Calculated properties

NaC6 (P6/mmm) / r2SCAN meta-GGA / net magnetic moment μ 0.00 Bohr magnetons per atom
ReHfAl5BeLa4Sr4O24 (Cm) / r2SCAN meta-GGA / V/N 11.5 Å3/atom
Ga2Nb3Ti3 (R32) / GGA-PBEsol / G-modulus 53 GPa / Young's modulus of elasticity 142 GPa
V3AuBa5O12 (P63/m) / r²SCAN+U / V/N 18.2 Å3/atom
Pb3CaSe3S (Pm-3m) / r²SCAN+rVV10 / net magnetic moment μ 0.00 Bohr magnetons per atom
Nb2TiO3 (P4/mmm) / r2SCAN meta-GGA / net magnetic moment μ 0.00 Bohr magnetons per atom
GaAu2Sb (P-6m2) / r2SCAN meta-GGA / G-modulus 11 GPa / Young's modulus of elasticity 32 GPa
AgNaAs2Se4 (Pc) / r2SCAN meta-GGA / V/N 25.5 Å3/atom
NiAs-type PtSb, (21-30) face / r2SCAN meta-GGA / γ_surf 0.72 J m-2
SnGeTe2 (R3m), temperature: 300 / r2SCAN meta-GGA / lattice thermal conductivity along [001] at 300 K obtained by solving the BTE with r2SCAN force constants 0.97 W/m·K
YAu8Al4 (I4/mmm) / r2SCAN meta-GGA / E_f -0.50 eV per atom
Y4Se3S (I4/mmm), spin-orbit: if heavy / isotropic Eliashberg theory in r²SCAN / isotropic Eliashberg Tc 6.7 K
In2AgNaS4 (Imma) / r2SCAN meta-GGA / G-modulus 32 GPa / Young's modulus of elasticity 83 GPa
CuRb5As2 (P63/mmc) / HSE06 with spin-orbit coupling / ΔEg (smallest vertical gap minus band gap, HSE06 with SOC) 0.13 eV / spin–orbit lowering of the HSE06 gap Eg 0.01 eV
CuSi2BP4 (I-42m) / HSE06+D3 / calculated direct gap Eg^dir 1.48 eV / density 3.40 g/cm³
CuZnSe2 (R3m) / r2SCAN meta-GGA / V/N 21.4 Å3/atom
AgBi5Te2 (R3m) / r²SCAN+rVV10 / V/N 32.5 Å3/atom
MnGeP2 (I-42d), temperature: 300 / r2SCAN meta-GGA / four-phonon (4ph) share of scattering among the phonons responsible for heat transport at 300 K from the Peierls–Boltzmann equation in r2SCAN 8.9 % / MFP below which phonons contribute 50% of κ_lat at 300 K (r²SCAN, BTE) 127.9 nm / κL(isotopically pure)/κL(natural) − 1 (r2SCAN, 300 K) 2.3 %
PtSn3Se4S4 (P-3m1) / r²SCAN+rVV10 / bulk modulus K 37 GPa
TaTi6FeO16 (C2/m) / r²SCAN+U / maximum magnetic moment on an individual atom 4.02 μ_B / saturation magnetisation μ_0M_s 0.00 T / energetic preference for ferromagnetism over the lowest-lying alternative ordering -2 meV per magnetic atom
LiSbO3 (R-3) / r2SCAN meta-GGA / density 5.17 g/cm³ / atomisation energy per atom 4.32 eV per atom
Pt4ZnSi3 (Pmn21) / GGA-PBEsol / G-modulus 75 GPa / Young's modulus of elasticity 199 GPa
Ac2O4 (C2/m) / r2SCAN meta-GGA / V/N 17.2 Å3/atom
RhBO3 (R-3c), temperature: 300, grain: 20 / Boltzmann equation in r²SCAN / isotropic average of the lattice thermal conductivity tensor at 300 K (Boltzmann transport, r2SCAN meta-GGA) 63.27 W/m·K / lowest principal lattice thermal conductivity at 300 K from the phonon Boltzmann equation with r2SCAN force constants 58.33 W/m·K / ratio of largest to smallest principal lattice thermal conductivity at 300 K from the phonon Boltzmann equation at the r²SCAN level 1.13 / mean relative spectral width of the phonon modes at 300 K from Boltzmann transport theory at the r²SCAN level 0.56 % / off-diagonal share of the lattice thermal conductivity at 300 K from r2SCAN Boltzmann transport 0.53 % / mean phonon thermal conductivity κph at 300 K and 20 nm grain size calculated with the r2SCAN functional 11.7 W/m·K